First-principles data

bare C54-phase TiSi2(001), C atom (bonded to H, O and 2 C; one of 4 alike) of intact adsorbed Ti(OiPr)4, surface coverage 0.64 nm⁻² by PBEsol ΔSCF on r²SCAN+rVV10 geometries (remark: its lab check passed, but had no case like this; the thin slab distorts; the surface is metastable, as it has a lower form) → C 1s binding energy (referenced to the Fermi level, calibrated to one measured line) 286.41 eV